Computed values

Crystal; Symmetry; System; Method; Result; expt.
RbTl2I3; Fmmm; -; DFT-PBE; average volume per atom 73.9 Å³/atom; -
quadruple perovskite CaCu3V4O12; -; -; DFT-PBE; "site magnetic moment (max.) 0.25 Bohr magnetons; magnetisation μ_0M 0.03 T; abs(P(E_F)) 29 %; lowest energy among non-FM spin configurations, referenced to FM 0.0 meV per magnetic atom"; -
Ta3Ni3IrB2; Amm2; -; DFT-PBE; average volume per atom 12.3 Å³/atom; -
trigonal Li3Cu4; P-3; NM calculation; DFT-r2SCAN; "D_calc 4.60 g/cc; cohesive energy per atom 2.88 eV per atom; total density of states (TDOS) at E_F 0.422 per eV per atom"; -
monoclinic Ba3Mn3O7; C2/c; -; DFT-r2SCAN; "site magnetic moment (max.) 3.03 Bohr magnetons; magnetisation μ_0M 0.00 T; lowest energy among non-FM spin configurations, referenced to FM -83 meV per magnetic atom"; -
tetragonal IrTeI; P42/mmc; -; rev-vdW-DF2; calculated band-gap energy 0.00 eV; -
LaB3O6; C2; -; DFT-HSE06; "calculated minimum direct band gap 7.11 eV; D_calc 3.94 g/cc; ΔE vs. competing phases 40 meV/atom"; LaB3O6 (monoclinic, C2/c): density 4.18 g/cm³ (single crystal)
orthorhombic Mn6PtSn6; Amm2; -; r²SCAN+rVV10; "D_calc 8.17 g/cc; ΔE vs. competing phases 118 meV/atom; cohesive energy per atom 3.73 eV per atom; total density of states (TDOS) at E_F 0.62 per eV per atom"; -
rhombohedral RbTl4Cl5; R-3m; -; DFT-HSE06; calculated minimum direct band gap 3.46 eV; -
tetragonal Li5NS; I41md; -; r²SCAN+rVV10; formation energy per atom -0.83 eV per atom; -
monoclinic iodine (I); C2/m; -; r²SCAN+D3; calculated band-gap energy 0.00 eV; I (Cmce): band gap 1.3 eV
hexagonal BaZn(BO3)F; P-6; -; DFT-r2SCAN; formation energy per atom -2.81 eV per atom; -